Computed values

an extra F atom in amorphous Ru70Ta30, in one cell, at the most stable site, with nearby atoms Ta 2.08, Ta 2.10, Ru 2.33, Ru 2.35 Å away, without zero-point energy by r2SCAN (remark: not checked against measurements; a learned potential made the glass) => solution energy E_s per dissolved atom at the energetically preferred site, from F2 gas -2.13 eV
an extra He atom in amorphous Ti37Al27C36, in one cell, at the most stable site, with nearby atoms Ti 1.99, C 2.57, C 2.63 Å away, without zero-point energy by RPBE on rescaled r2SCAN geometries (remark: not checked against measurements; a site's energy may be too low, if the glass itself settled; a cell of the glass isn't fully settled; a most stable site has a host atom moved to another place, and a lower one may have been missed; a learned potential made the glass) => lowest solution energy per atom vs. He gas 1.50 eV